| Crystal | Space group | Functional | Remark | Result |
|---|---|---|---|---|
| CaMg5InGa | C2/c | GGA-PBEsol | without LO-TO splitting | maximum zone-center phonon frequency (no LO-TO splitting) 271 cm⁻¹ |
| Sc3InO | Pm-3m | MACE-MPA-0 (machine-learned potential) | - | ΔE_f -1.5 eV per atom |